First-principles data

BiNb2O6F in Imma by HSE06 under pressure (with r2SCAN's cells and pressures) => derivative of the minimum direct HSE06 bandgap with respect to ln V -2.09 eV
monoclinic NbScCa2O6 in P2_1/c by HSE06 under pressure (with r2SCAN's cells and pressures) => derivative of the minimum direct HSE06 bandgap with respect to ln V -1.98 eV